SnMe(NMe2)3 adsorbed on α-cristobalite SiO2(101) with 4.9 single silanols per nm², molecularly adsorbed at 0.61 per nm² | r2SCAN+rVV10 (remark: this method missed its lab check) | adsorbate binding energy E<sub>b</sub> (more negative = stronger binding) -1.43 eV
Hf(NEtMe)4 adsorbed on amorphous Al2O3 with 7.2 F per nm², molecularly adsorbed at 0.45 per nm² | ωB97M-V//r2SCAN+rVV10 (remark: not checked against measurements; one small patch, and a learned potential made the glass; the surface is metastable, as it has a lower form; a bond of the surface opens) | adsorbate binding energy E<sub>b</sub> (more negative = stronger binding) -2.98 eV